Computed values

formation of [Mn(C2H8N2)2(H2O)2]²⁺ from [Mn(C2H8N2)(H2O)4]²⁺ and C2H8N2 with release of 2 H2O in aqueous solution, ligand, in any protonation state: ethylenediamine / r2SCAN-D4/SMD//B3LYP-D4 with 12 explicit outer waters (remark: the same calculation in ωB97M-V/SMD missed its lab check; the method's mean absolute error on like measurements is 2.9 log units; a structure keeps a stray imaginary mode) / log K for binding at 25 °C: 4.6
ligand substitution reaction [Fe(C3H4N2)2(H2O)4]³⁺ + C3H4N2 → [Fe(C3H4N2)3(H2O)3]³⁺ + H2O in water, ligand, in any protonation state: imidazole / r2SCAN-D4/SMD//B3LYP-D4 with 12 explicit outer waters (remark: the same calculation in ωB97M-V/SMD missed its lab check; the method's mean absolute error on like measurements is 2.9 log units) / log K for binding at 25 °C: 0.9
the aqueous equilibrium [VO(H2O)5]²⁺ + H2PO4⁻ ⇌ [VO(H2PO4)(H2O)4]⁺ + H2O, ligand, in any protonation state: phosphate / ωB97M-V/C-PCM//B3LYP-D4 with no outer waters (remark: the same calculation in ωB97M-V/SMD missed its lab check) / log K for binding at 25 °C: 14.4
binding of the C2H4NO2⁻ anion to [Cr(C2H4NO2)(H2O)4]²⁺ yielding [Cr(C2H4NO2)2(H2O)2]⁺ + 2 H2O in water, ligand, in any protonation state: glycinate / PBE0-D3(BJ)/SMD//B3LYP-D4 with 12 explicit outer waters (remark: the same calculation in ωB97M-V/SMD missed its lab check; the method's mean absolute error on like measurements is 3.3 log units) / log K for binding at 25 °C: 9.7
ligand substitution reaction [Fe(H2O)6]³⁺ + C7H6N2 → [Fe(C7H6N2)(H2O)5]³⁺ + H2O in water, ligand, in any protonation state: benzimidazole / PBE0-D3(BJ)/SMD//B3LYP-D4 with 12 explicit outer waters (remark: the same calculation in ωB97M-V/SMD missed its lab check; the method's mean absolute error on like measurements is 3.3 log units) / log K for binding at 25 °C: 5.5
ligand substitution reaction [Rh(NH3)5(H2O)]³⁺ + NH3 → [Rh(NH3)6]³⁺ + H2O in water / PBE0-D3(BJ)/SMD//B3LYP-D4 with 12 explicit outer waters (remark: the same calculation in ωB97M-V/SMD missed its lab check; the method's mean absolute error on like measurements is 3.3 log units) / log K for binding at 25 °C: 6.6
aqueous-phase equilibrium with reactants [Ag(C3H4N2)(H2O)2]⁺ + C3H4N2 and products [Ag(C3H4N2)2]⁺ + 2 H2O, ligand, in any protonation state: imidazole / ωB97M-V/SMD//B3LYP-D4 with 12 explicit outer waters (remark: this method missed its lab check; the method's mean absolute error on like measurements is 2.5 log units) / log K for binding at 25 °C: 6.0 / ΔG° of reaction at 25 °C: -34.5 kJ mol⁻¹
ligand substitution reaction [Rh(NH3)(H2O)5]³⁺ + NH3 → [Rh(NH3)2(H2O)4]³⁺ + H2O in water / ωB97M-V/SMD//B3LYP-D4 with 12 explicit outer waters plus a DLPNO-CCSD(T) correction found without them (remark: the same calculation in ωB97M-V/SMD missed its lab check; the method's mean absolute error on like measurements is 2.3 log units) / log K for binding at 25 °C: 11.0
complexation reaction [Cr(C6H4O2)(H2O)4]⁺ + C6H4O2²⁻ → [Cr(C6H4O2)2(H2O)2]⁻ + 2 H2O in water, ligand, in any protonation state: catecholate / ωB97M-V/SMD//B3LYP-D4 with 12 explicit outer waters (remark: this method missed its lab check; the method's mean absolute error on like measurements is 2.5 log units) / log K for binding at 25 °C: 18.7 / ΔG° of reaction at 25 °C: -106.6 kJ mol⁻¹
the aqueous equilibrium [Ce(H2O)8]³⁺ + SO3²⁻ ⇌ [Ce(SO3)(H2O)7]⁺ + H2O, ligand, in any protonation state: sulfite / PBE0-D3(BJ)/SMD//B3LYP-D4 with 12 explicit outer waters (remark: the same calculation in ωB97M-V/SMD missed its lab check; the method's mean absolute error on like measurements is 3.3 log units) / log K for binding at 25 °C: 7.0
the aqueous equilibrium [Ti(H2O)6]³⁺ + C3H2O4²⁻ ⇌ [Ti(C3H2O4)(H2O)4]⁺ + 2 H2O, ligand, in any protonation state: malonate / LC-ωPBE-D3(BJ)/SMD//B3LYP-D4 with no outer waters (remark: the same calculation in ωB97M-V/SMD missed its lab check; the method's mean absolute error on like measurements is 10.4 log units) / log K for binding at 25 °C: 25.0
C6H5N3 binding to [Hg(H2O)6]²⁺ in water (giving [Hg(C6H5N3)(H2O)5]²⁺ + H2O), ligand, in any protonation state: benzotriazole / LC-ωPBE-D3(BJ)/SMD//B3LYP-D4 with no outer waters (remark: the same calculation in ωB97M-V/SMD missed its lab check; the method's mean absolute error on like measurements is 10.4 log units) / log K for binding at 25 °C: 3.9